Calculated properties

amorphous MoO3 with 4.1 OH/nm² (model of the native oxide on Mo), MoF6 adsorbed, 1.46 nm² cell / r2SCAN+rVV10 (remark: one patch of a glass that a learned potential made) / shortest distance from the molecule's Mo to the surface's O: 2.14 Å / shortest distance from the molecule's F to the surface's H: 1.75 Å / relative lengthening of the molecule's most elongated Mo-F bond upon adsorption: 7 % / net QTAIM (Bader) charge of the adsorbed species: -0.16 e
W native oxide, modeled as a-WO3 with 4.1 OH/nm², MoCl5 adsorbed on a full inhibitor layer of butanethiol (bound by BuSH + OH* → C4H9S* + H2O; 4.1 per nm²), less one molecule per cell,, 1.46 nm² cell / r2SCAN+rVV10 (remark: one patch of a glass that a learned potential made) / shortest distance from the molecule's Mo to the surface's O: 2.13 Å / elevation of the precursor's Mo above the highest non-hydrogen atom of the undisturbed layer: -2.1 Å / net QTAIM (Bader) charge of the adsorbed species: -0.11 e